First-principles data

* the gas-phase dissociative ionization e⁻ + SiHF2Cl → SiHFCl + F⁺ + 2 e⁻: B2GP-PLYP-D3(BJ)//ωB97X-D3(BJ) (remark: not checked against measurements) minimum energy thermochemically required for the reaction at 0 K 24.14 eV
* dissociative attachment process e + RuO2Br → O⁻ + RuOBr in the gas phase: r2SCAN-D4//ωB97X-D3(BJ) (remark: not checked against measurements; a ground state's spin is unsure) minimum energy thermochemically required for the reaction at 0 K 3.86 eV